Simulation summary

Compound & Symmetry & Case & Method & Remark & Complete disordering temperature (MLIP-based cluster expansion, scaled to DFT) [K] \\
\hline
Ac$_{2}$SnTe$_{4}$Se$_{3}$ & Ama2, orthorhombic & pair: Se Te & PET-MAD scaled to r2SCAN+rVV10, in a cluster expansion on structures that the potential relaxed and DFT didn't & or higher & 4000 \\